Simulation summary

Crystal, Case, Method, Remark, Reactive adsorption energy relative to the gas-phase molecule (negative = exothermic) [eV]
HfCp(NMe2)3 adsorbed on bare RuO2(110), "coverage 0.85 per nm², reacted: split into HfC6H18N3 (on O and Ru) and C5H5 (on Ru), 5 Hf-C bonds opened", vdW-DF2, the same calculation in r2SCAN+rVV10 missed its lab check; other products may be lower, -4.18